We ran hybrid DFT (HSE06) on ScAuCo$_{4}$ intermetallic [F$\bar{4}$3m, #216] (remark: doubtful: the run may have ended in a false, metastable or unconverged electronic or spin state; without LO-TO splitting) and found that its highest optical phonon frequency at Γ is 316 cm^-1.
When BaPtInSn$_{2}$ intermetallic [Imm2, #44] is calculated with DFT (PBEsol) (remark: without LO-TO splitting), the highest optical phonon frequency at Γ is 179 cm^-1.
We ran PET-MAD-S 1.6 (machine-learned potential) on alpha′-InAg$_{3}$ [Pm$\bar{3}$m, #221] (+3.6% shear strain between [110] and [001]) (remark: without LO-TO splitting) and found that its highest optical phonon frequency at Γ is 149 cm^-1.
When In$_{4}$NAs$_{3}$ [P3m1, #156] (at 1.5 GPa) is calculated with MACE-MPA-0 (machine-learned potential) (remark: without LO-TO splitting), the highest optical phonon frequency at Γ is 510 cm^-1.
When MgCd$_{2}$S$_{2}$Te [Imm2, #44] is calculated with DFT (r2SCAN) (remark: without LO-TO splitting), the highest optical phonon frequency at Γ is 342 cm^-1.
When zirconium iron germanide (Zr$_{8}$Fe$_{3}$Ge) [P422, #89] is calculated with PET-OMat-S (machine-learned potential) (remark: doubtful: it relaxed to a cell whose proportions differ from the given one's by over 8%; without LO-TO splitting), the highest optical phonon frequency at Γ is 248 cm^-1.
We ran EAM (force field) on Co2FeAl [Fm-3m] (-3.6% uniaxial strain along [001]) (remark: without LO-TO splitting) and found that its highest optical phonon frequency at Γ is 343 cm^-1.
We ran hybrid DFT (HSE06) on calcium hafnate [Cmcm, #63] (remark: without LO-TO splitting) and found that its highest optical phonon frequency at Γ is 744 cm^-1.